Computed values

compound & space group & theory & result \\
\hline
Fe2P-type Pt2Ge & P-62m & r2SCAN & spectral reflectance R(λ) at 450 nm 56 %; spectral reflectance R(λ) at 550 nm 59 %; spectral reflectance R(λ) at 633 nm 59 %; spectral reflectance R(λ) at 650 nm 59 % \\
LaO12Sr3V4 & I4/m, #87 & r2SCAN+U & 11 component of the elastic stiffness tensor in Voigt notation 340 GPa; 12 component of the elastic stiffness tensor in Voigt notation 129 GPa; 13 component of the elastic stiffness tensor in Voigt notation 108 GPa; 33 component of the elastic stiffness tensor in Voigt notation 317 GPa; 44 component of the elastic stiffness tensor in Voigt notation 113 GPa; 66 component of the elastic stiffness tensor in Voigt notation 116 GPa \\
InIr4Si3Y2 & P-4m2, #115 & r2SCAN & interband contribution to ε_2 at 0.5 eV 41; interband contribution to ε_2 at 0.75 eV 36; interband contribution to ε_2 at 1 eV 38; interband contribution to ε_2 at 1.25 eV 25; interband contribution to ε_2 at 1.5 eV 20; interband contribution to ε_2 at 2 eV 16 \\
KBa2TeO6 & P21/c & HSE06 & calculated energy band gap 0.65 eV \\
MnO12P4 & P21/c, #14 & r2SCAN+U shifted to the HSE06 gap & index of refraction at 589 nm for light polarized 9° from the c-axis 1.83; RI at 589 nm (along b) 1.87; refractive index at 589 nm nearly normal to the bc plane 1.88 \\
TaPd3Au2 & Cmmm & r2SCAN & 44 component of the elastic stiffness tensor in Voigt notation 90.9 GPa; 55 component of the elastic stiffness tensor in Voigt notation 99.0 GPa; 66 component of the elastic stiffness tensor in Voigt notation 70.8 GPa \\
Se8TaTi3 & R-3m, #166 & r2SCAN+rVV10 & wavelength of the reflectance dip 480 nm; minimum reflectance of the dip 22 % \\
Sc2Se6Tl3Y & C2/m, #12 & r2SCAN+rVV10 & electron DOS effective mass 3.1 m₀; conduction band effective density of states N_c at 300 K 1.4e+20 cm⁻³; energy difference between the first and second conduction bands 0.01 eV; hole effective mass 0.27 m₀; valence band DOS mass 0.31 m₀; effective DOS N_v (T = 300 K) 4.4e+18 cm⁻³ \\